Calculated properties

[Kwant] zinc-blende gallium(III) antimonide, inversion: 0.86, field: 1.5: tunnelling current density JT = 105.8 kA/cm²
[Kwant] BiNa2Rb (Fm-3m), inversion: 0.31, field: 1.5: tunnelling current density JT = 7797.5 kA/cm²